First-principles data

* V$_{2}$Al [I4/mmm, #139], neutral vanadium antisite on the aluminum site, 27-atom host supercell, Al-rich regime: HSE06 hybrid DFT (remark: doubtful: it includes the strain energy of another functional's geometry) formation energy E$_{f}$ 1.3 eV
* Cs5CuO2Te [P4/mmm], Cd substituting for Cu, 1 in 4: r2SCAN meta-GGA cell length a 5.997 Å, unit-cell parameter c 9.676 Å, mean dopant-site bond length (CN = 2) 1.962 Å, lattice volume change on a per-atom basis 2.271 %